Simulation summary

a-InGaZnO₄ model prepared by cooling at 3 K/ps, O atom (bonded to 2 Ga and 1 Zn; 3.51 Å from the defect) at interstitial H (charge -1; as a hydroxyl; nearest metals Ga at 2.4 Å, Zn at 2.5 Å, Ga at 2.5 Å, Zn at 2.7 Å and Zn at 2.8 Å) by LAK on r2SCAN geometries (remark: such values missed their lab check; a learned potential made the glass; it may ionize in a larger cell; metals trap two of the electrons, and in HSE06 such forms are almost never as stable as charge +1; includes a lasting rearrangement of the glass) -> quadrupole coupling C_Q of ¹⁷O 4.70 MHz
a-InGaZnO (In:Ga:Zn = 2:1:1), O atom (bonded to 3 In; 3.68 Å from the defect) at interstitial H (charge +1; as a hydroxyl; nearest metals Ga at 2.5 Å, In at 2.6 Å, In at 2.6 Å, Zn at 2.8 Å and In at 2.9 Å) by DFT-r2SCAN (remark: such values missed their lab check; a learned potential made the glass; the sign means little, as η is near 1) -> quadrupole coupling C_Q of ¹⁷O -1.90 MHz, field-gradient asymmetry η 0.97